Computed values

- Zn2La4CsGeAsO5 (space group P21/m): r²SCAN magnetic moment per atom 0.00 Bohr magnetons per atom
- NiCaSi2 (space group Cmcm), (110)-oriented surface, without spin polarization: PBEsol work function Φ 3.13 eV
- Ag3Y3Ba2NaTe9 (space group Cmcm), (011)-oriented surface: PBEsol γ_surf 0.37 J/m2
- Na7O6P (space group Pna21): r²SCAN ρ_calc 2.54 g cm⁻³, energy relative to competing phases 41 meV/atom, cohesive energy per atom 3.89 eV per atom